the reaction Ni(CH2CHCH2)(Cp)* → Ni(Cp)* + CH2CHCH2* on Ni/Si-terminated NiSi(111) was studied in r2SCAN+rVV10//rev-vdW-DF2 (remark: this method puts whole depositions too far uphill), where its ΔEr (each adsorbed species calculated separately) equals -2.92 eV.
Within optB88-vdW//r2SCAN+rVV10, the reaction [C2H3O2]* + MoCl5 → Cl* + [C2H3O2]MoCl4* at a full inhibitor layer of acetic acid (bound by AcOH + OH* → C2H3O2* + H2O; 4.5 per nm²), less one molecule per cell, on hydroxylated m-ZrO₂(-111) surface (4.5 bridging OH/nm²) (supercell area of 1.33 nm²) (remark: not checked against measurements; in the adsorbed product the ligand only bridges to the surface) is found to have a reaction energy from the separated reactants to the adsorbed products of -1.21 eV.
The reaction O-[C3H9Si]* + Hf(OiPr)4 → O-Hf(OiPr)3* + [C3H9Si]OiPr (Hf(OiPr)4 = tetraisopropoxohafnium) at a full inhibitor layer of (dimethylamino)trimethylsilane (bound by SiMe3(NMe2) + H* → SiC3H9* + C2H7N; 2.8 per nm²) on amorphous SiO₂ surface bearing 4.1 OH groups per nm² (supercell area of 1.45 nm²) was studied in HSE06-D3(BJ)//r2SCAN+rVV10 (remark: not checked against measurements; one patch of a glass that a learned potential made; the slab has a lower form), where its reaction energy from the separated reactants to the adsorbed products equals -0.68 eV.
Within HSE06-D3(BJ)//r2SCAN+rVV10, the ligand transfer F* + AlCl(CH3)2 → Cl* + AlF(CH3)2, which hands Cl to a top Al atom (originally bonded to 3 O and 3 F; already with 2 Cl in place of as many F) on F-terminated α-Al₂O₃(0001) (15.3 F/nm²) (cell area 1.37 nm²) (remark: not checked against measurements; a state may be metastable) is found to have an E_rxn for the most stable form of the surface found, isolated reactants to isolated products of 1.05 eV.
Mo(CH₂CHCH₂)(CH₂CHCH)* → Mo(CH₂CHCH₂)* + CH₂CHCH* on Mo(110) was studied in optB88-vdW//rev-vdW-DF2 (remark: this method puts whole depositions too far uphill), where its ΔEr (each adsorbed species calculated separately) equals -0.02 eV.
Within rev-vdW-DF2//r2SCAN+rVV10, the reaction O-H* + MoCl5 → O-MoCl4* + HCl at a full inhibitor layer of aniline (bound by aniline + OH* → C6H6N* + H2O; 2.7 per nm²) on amorphous MoO₃ with 4.1 OH/nm² (model of the native oxide on Mo) (supercell area of 1.46 nm²) (remark: not checked against measurements; a structure isn't fully relaxed; one patch of a glass that a learned potential made) is found to have a reaction energy from the separated reactants to the adsorbed products of -0.91 eV.
Cl* + Si₃H₈* → HCl* + SiH₃SiH₂SiH₂* on Si-terminated NbSi₂(10-12) was studied in r2SCAN+rVV10//rev-vdW-DF2 (remark: not checked against measurements), where its ΔEr (each adsorbed species calculated separately) equals 0.97 eV.
Within rev-vdW-DF2//r2SCAN+rVV10, the reaction MoO2Cl2 → MoOCl2* + O* (dissociative adsorption) on Cu(111) surface, no adsorbates or surface termination groups (surface supercell of 0.88 nm²) (remark: not checked against measurements; a structure isn't fully relaxed) is found to have an E_rxn (product vs. separated reactants) of 0.15 eV.
the reaction chain-C6* → CCCCC* + C* on Rh(111) (chain-C6: a chain of bare carbon atoms) was studied in RPBE//rev-vdW-DF2 (remark: not checked against measurements), where its ΔEr (each adsorbed species calculated separately) equals -0.08 eV.
Within rev-vdW-DF2, the reaction CCN* → C2* + N* on Si-terminated tetragonal WSi2(112) (remark: not checked against measurements) is found to have a ΔEr (each adsorbed species calculated separately) of 0.38 eV.
Within r2SCAN+rVV10//rev-vdW-DF2, the reaction Al(CH3CH(CH2)CH3)(Cp)* → Al(CH3CH(CH2)CH3)* + (Cp)* on Al-terminated γ-TiAl(110) (remark: this method puts whole depositions too far uphill; the slab's lower magnetic state isn't used) is found to have a ΔEr (each adsorbed species calculated separately) of -0.26 eV.
Within r2SCAN+rVV10, the reaction Mo(NtBu)2(NMe2)2 → Mo(NtBu)2(NMe2)* + NMe2* (Mo(NtBu)2(NMe2)2 = bis(tert-butylimido)bis(dimethylamido)molybdenum) at a full inhibitor layer of pyridine (bound by pyridine → C5H4N* + ½ H2; 4.7 per nm²), less one molecule per cell, on bare (110) face of tungsten (supercell area of 1.48 nm²) (remark: not checked against measurements) is found to have a reaction energy from the separated reactants to the adsorbed products of 0.60 eV.
Within r2SCAN+rVV10, the reaction O-H* + RuCpEt(CO)2 → O-RuEt(CO)2* + CpH (RuCpEt(CO)2 = dicarbonyl(cyclopentadienyl)(ethyl)ruthenium) on Cu2O(100) with 5.6 bridging OH per nm² (a model of copper's native oxide) (1.43 nm² cell) (remark: not checked against measurements) is found to have a reaction energy from the separated reactants to the adsorbed products of 0.28 eV, a ΔE, separated reactants → separated products of 0.81 eV, a ΔEr for non-interacting reactants going to non-interacting products, with the surface annealed of 0.37 eV and a desorption energy E_des of the gas-phase product of 0.53 eV.
the dissociation of adsorbed CH₂OH into adsorbed CH₂ and OH on Si-terminated hexagonal MoSi₂(10-11) was studied in r2SCAN+rVV10//rev-vdW-DF2 (remark: not checked against measurements; the surface itself rearranges), where its ΔEr (each adsorbed species calculated separately) equals -1.71 eV.
The reaction La-O + HF → La-F + H-O of one molecule with one La-O bond in amorphous La2Si2O7 (at one 2.36 Å bond picked for a low transition state and for a low product, with the attacked La bonded to 7 O, and the leaving O to 3 La at angles of 109° and 110° to the bond) was studied in r2SCAN on r2SCAN+rVV10 geometries (remark: the same calculation in r2SCAN+rVV10 missed its lab check on reaction energies; a learned potential made the glass; other bonds change too; the search is unsure in glasses with a metal; the molecule falls apart with no barrier; the attacked bond doesn't fully break), where its energy of the product minus that of the free molecule plus the empty glass equals -2.47 eV.
the reaction C2H4* → CH2CH* + H* on Al-terminated θ-CuAl2(001) was studied in optB88-vdW//rev-vdW-DF2 (remark: not checked against measurements), where its ΔEr (each adsorbed species calculated separately) equals 0.02 eV.
Within rev-vdW-DF2 on r2SCAN+rVV10 geometries, the reaction Si-O + H2O → Si-OH + H-O of one molecule with one Si-O bond in a-CaMgSi₂O₆ (local geometry of one site selected for a low transition state: Si–O 1.7 Å, Si–O–Si 126°, 5 O nearest neighbours at the attacked Si, 2 Si at the leaving O) (remark: the same calculation in r2SCAN+rVV10 missed its lab check on reaction energies; a learned potential made the glass; other bonds change too; the search is unsure in glasses with a metal) is found to have an energy of the product minus that of the free molecule plus the empty glass of -0.69 eV.
Within optB88-vdW//r2SCAN+rVV10, the reaction N-H* + MoOCl4 → N-MoOCl3* + HCl on AlN(0001), with NH2 on three in four of the top Al atoms and NH3 on the rest (1.00 nm² cell) (remark: not checked against measurements; other bonds change too; the adsorbed by-product has given its proton to another atom; the polar slab has an unscreened field) is found to have a reaction energy from the separated reactants to the adsorbed products of -1.14 eV and a desorption energy E_des of the gas-phase product of 0.47 eV.
Within r2SCAN+rVV10//rev-vdW-DF2, CHC* → CH* + C* on the Si-terminated (011) surface of MnP-type RhSi (b < a < c) (remark: not checked against measurements) is found to have a ΔEr (each adsorbed species calculated separately) of 1.59 eV.
The reaction Si-N + H2 → Si-H + H-N of one molecule with one Si-N bond in H-containing amorphous SiBCN (8 at.% H, simulated as Si₂₈B₂₄N₅₄C₈H₁₀) (one 1.86 Å bond picked for low TS energy and forming Si–N–Si angles of 107° and 119°, with 3 N and 1 C on the attacked Si and 3 Si on the leaving N) was studied in PBE0-D3(BJ) on r2SCAN+rVV10 geometries (remark: the same calculation in r2SCAN+rVV10 missed its lab check on reaction energies; the glass is a bond-switching model; this glass's gap and easiest reactions may be those of defects), where its energy of the product minus that of the free molecule plus the empty glass equals -0.92 eV.
The etch step (*Ge)2(*SiH)GeH + F2(g) → (*Ge)(*SiH)GeHF + *GeF (F2 breaking the Ge-Ge back bond) on (100)-(2×1) Si₀.₅Ge₀.₅ with one H on each dimer atom (cell area 1.22 nm²) was studied in RPBE//r2SCAN+rVV10 (remark: not checked against measurements; one random arrangement of the alloy), where its product energy with respect to the separated reactants equals -4.86 eV.
Ni(CH₂CHCH₂)* dissociation to Ni(CH₂CHCH)* and H* on the Al/Ni-terminated NiAl(110) surface at a preadsorbed Al coverage of 12.8 nm⁻² (A = 0.94 nm²) was studied in rev-vdW-DF2 (remark: this method puts whole depositions too far uphill), where its ΔEr (each adsorbed species calculated separately) equals 0.71 eV.
Within optB88-vdW//rev-vdW-DF2, the surface reaction NiCl(ads) → Ni(ads) + Cl(ads) on Si-terminated NiSi₂(111) (remark: this method puts whole depositions too far uphill) is found to have a ΔEr (each adsorbed species calculated separately) of -0.23 eV.
Within r2SCAN+rVV10//rev-vdW-DF2, the elementary step *Al(CH₃CH(CH₂)CH₃)3F → *Al(CH₃CH(CH₂)CH₃)3 + *F over the Al-terminated Al₃Ta (110) facet (remark: this method puts whole depositions too far uphill) is found to have a ΔEr (each adsorbed species calculated separately) of 0.58 eV.